Simulation summary

[DFT (r2SCAN)] La2Pd4Al5 (Fmmm): r2SCAN resistivity of a square wire of width 8 nm at room temperature, including any spin-orbit correction = 39.8 μΩ-cm, electron transport relaxation time τtr at room temperature (Drude model, r2SCAN, incl. any SOC correction) = 11.1 fs, electrical resistivity due to phonon scattering at 77 K in the Ziman approximation, using r2SCAN with any correction for spin-orbit interaction = 5.67 μΩ-cm, plasma frequency (r2SCAN, with any SOC correction) = 3.67 eV, temperature coefficient of resistivity (TCR) due to electron-phonon scattering at room temperature = 0.360 % per K, resistivity anisotropy ρ_max/ρ_min (r2SCAN, with any spin-orbit correction) = 1.89
[r2SCAN+rVV10] orthorhombic MgBaTe₂O₇ (Ama2): formation energy = -2.0 eV/atom
[hybrid DFT (HSE06)] orthorhombic SnAs₂ (Pbam): average volume per atom = 29 A^3/atom
[DFT (r2SCAN)] tetragonal Bi₂YO₄Cl (P4/mmm): r2SCAN-calculated ε_inf = 5.13
[DFT (r2SCAN)] orthorhombic Si₂P₂S (Imm2): bulk modulus K = 49 GPa
[linear response in r2SCAN] trigonal Be₃Ni (P3m1): total EPC strength = 0.22
[r2SCAN+rVV10] orthorhombic palladium disulfide (Pbca): total magnetic moment per atom = 0.0 μ_B/atom
[hybrid DFT (HSE06)] Gd2Be3W2O12 (I41/acd): calculated lowest direct bandgap = 4.05 eV